Pt2AgSe3 (platinum silver selenide) (No. 164), neutral selenium-on-platinum antisite defect (SePt) (6-fold site), pure-element reservoirs, 36-atom supercell | HSE (remark: doubtful: it includes the strain energy of another functional's geometry) | formation energy: 1.72 eV
GaAlP2 (gallium aluminum phosphide) (No. 156), neutral phosphorus vacancy (VP) (site 7 of 8), pure-element reservoirs, 48-atom supercell | MACE-MPA-0 (machine-learned potential) | formation energy: 3.22 eV
MgHg5SeTe5 (No. 1), antimony incorporated on the tellurium sublattice (SbTe) (site 2 of 5), 1/15 substitution | SCAN+rVV10 (remark: doubtful: it includes the strain energy of another functional's geometry) | substitution energy E_sub: 0.71 eV
AuInTe2 (gold indium telluride) (No. 4) | r²SCAN | average electron effective mass: 0.29 m₀
intermetallic NiCu8Al3 (No. 5), lithium incorporated on the copper sublattice (LiCu) (site 5 of 5), 1/32 substitution | PET-OMAD-S (machine-learned potential) | substitution energy E_sub: 0.07 eV
Pb3Zn2S2Te3(010) (No. 8), 6.1 Å thick film | r2SCAN+rVV10 (remark: doubtful: it includes the strain energy of another functional's geometry) | surface energy γ: 0.49 J/m^2
intermetallic TiRu3Al2 (No. 123) | HISS | theoretical band-gap energy: 0.00 eV
intermetallic Ca2PdAl3(10-10) (No. 194), 4.8 Å thick film | r2SCAN+SOC | work function Φ: 3.14 eV
intermetallic La3Ni7Cu2 (No. 12) | SevenNet-0 (machine-learned potential) | softest optical mode frequency at q = 0 (negative if unstable): 48.84 cm⁻¹
intermetallic Ta5Cu(110) (No. 12), 6.4 Å thick film | HSE | theoretical band-gap energy: 0.00 eV
intermetallic CaZn2GaAl(100) (No. 44), 8.1 Å thick film | vdW-DF-cx (remark: doubtful) | N(E) within ~0.2 eV of EF: 0.375 states/eV per atom
intermetallic Zr3CoNi2Al3, (10-10) slab, approximately 12 Å thick, indexed in the ordered unit cell, with Pd on the outermost Ni sites | HSE | theoretical band-gap energy: 0.00 eV